Calculations on the reaction OH* + MeSH → SMe* + H2O (MeSH = methanethiol) on amorphous HfO2 with 6.7 OH per nm² (1.19 nm² cell, gas at 10 Pa) with transition-state theory on rev-vdW-DF2//r2SCAN+rVV10 (remark: this method missed its lab check on sticking probabilities; an unconfirmed saddle; one patch of a glass that a learned potential made; the saddle may be that of another motion; with estimated vibrations) yield a Arrhenius activation energy of the reaction from the adsorbed state (250 °C) of 0.42 eV, a log10 of the rate constant of the reaction from the adsorbed state in s⁻¹ (250 °C) of 9.4 and a log10 of the reaction probability per collision (250 °C) of -2.7.
Calculations on the reaction Ru(EtCp)(C7H8)* + H2 → RuH(C7H8)* + EtCpH on Cu2O(100) with 5.6 bridging OH per nm² (a model of copper's native oxide), carrying the product of Ru(EtCp)2 → C14H17Ru* + H* (by C-H scission, and then H2O leaves to the gas, taking the surface's OH with it) (1.43 nm² cell, gas at 10 Pa) with transition-state theory on optB88-vdW//r2SCAN+rVV10 (remark: not checked against measurements; the precursor's own reaction is doubtful; the reference surface relaxed to a lower form; the surface rearranged as it relaxed) yield a Arrhenius activation energy of the reaction from the adsorbed state (250 °C) of 1.78 eV, a log10 of the rate constant of the reaction from the adsorbed state in s⁻¹ (250 °C) of -6.0, a log10 of the reverse rate constant in s⁻¹ (250 °C) of 12.6, a Arrhenius activation energy of desorption of the gaseous product (250 °C) of 0.89 eV, a log10 of the rate constant of desorption of the gaseous product in s⁻¹ (250 °C) of 10.1 and a log10 of the reaction probability per collision (250 °C) of -21.3.